Simulation summary

We ran r²SCAN+rVV10 on a surface O atom (bonded to Si, and to Si of the adsorbate; accepting an H bond from O; 1.2 Å below the adsorbate-free surface's top heavy atom) beside reacted SiH2 (inserted into a surface Si-O bond) on amorphous SiO₂ surface with OH at an areal density of 4.1 nm⁻² (coverage 0.69 per nm²) (remark: one small patch, and a learned potential made the glass; the surface is metastable, as it has a lower form; other products may be lower) and found that its length of the O–Si bond is 1.63 angstrom, its r(O_surf–Si_ads) is 1.67 angstrom and its hydrogen-bond distance to the H of the donor O–H group is 1.85 angstrom.